We ran rev-vdW-DF2 on ordered Ti$_{0.5}$Zr$_{0.5}$S$_{1.5}$Se$_{0.5}$ (P3m1) and found that its lattice constant a is 3.559 Å and its lattice constant c is 11.67 Å. We ran PBE+D3(BJ) on GaNaBr$_4$ (Cmcm) and found that its lattice constant a is 10.24 Å, its lattice constant b is 7.468 Å, its lattice constant c is 10.30 Å, its density is 3.476 g/cm³, its mean distance to the nearest neighbour is 2.461 Å and its mean distance from Na to its 4 nearest neighbours is 2.987 Å. We ran DFT (r2SCAN) on S substituting for Cl in K2PtCl4 (P4/mmm) (1 in 16) and found that its lattice constant a is 7.078 Å, its lattice constant c is 4.101 Å, its mean distance from the doped site to its nearest neighbour is 2.208 Å and its change in volume per atom is 0.616 %. We ran DFT (PBEsol) on TaNbCN (P3m1) and found that its lattice constant a is 2.977 Å and its lattice constant c is 5.701 Å. We ran DFT (PBEsol) on Ni$_3$CoSi$_8$ (Pm$\bar{3}$m) and found that its lattice constant a is 5.357 Å. We ran DFT (PBEsol) on O-site N (NO) (next to 3 In and 1 Mg) in MgGaInO$_4$ (R3m) (with 25% nitrogen) and found that its lattice constant a is 3.330 Å, its lattice constant c is 26.19 Å, its mean distance from the doped site to its 4 nearest neighbours is 2.203 Å and its change in volume per atom is 2.947 %. We ran DFT (PBEsol) on InScYN$_3$ (P3m1) and found that its lattice constant a is 3.322 Å and its lattice constant c is 7.950 Å. We ran DFT (PBE) on N-site O (ON) (next to 3 Si) in ordered Ge$_{1.5}$Si$_{1.5}$N$_4$ (R3) (1/16 substitution) and found that its lattice constant a is 9.516 Å, its lattice constant c is 5.815 Å, its mean distance from the doped site to its 3 nearest neighbours is 1.904 Å and its change in volume per atom is 1.948 %. When Zn-site Al (AlZn) (site 3 of 3) in In$_2$Zn$_3$S$_6$ (P3m1) (1/9 substitution) is calculated with r2SCAN+D3(BJ), the lattice constant a is 3.851 Å, the lattice constant c is 18.38 Å, the mean distance from the doped site to its 4 nearest neighbours is 2.281 Å and the change in volume per atom is 1.031 %. We ran DFT (PBEsol) on Ga-site Sn (SnGa) (6-fold site) in AlGaO$_3$ (Cm) (with 25% tin) and found that its lattice constant a is 12.32 Å, its lattice constant b is 3.044 Å, its lattice constant c is 5.798 Å, its mean distance from the doped site to its 6 nearest neighbours is 2.161 Å and its change in volume per atom is 6.171 %. We ran DFT (PBE) on NiPdGe2 (Pmn21) and found that its lattice constant a is 3.516 Å, its lattice constant b is 5.673 Å, its lattice constant c is 6.101 Å, its density is 8.468 g/cm³, its mean distance to the nearest neighbour is 2.438 Å and its shortest distance between two atoms is 2.432 Å. We ran DFT (PBEsol) on TiGeCSi (P3m1) and found that its lattice constant a is 3.626 Å and its lattice constant c is 5.521 Å.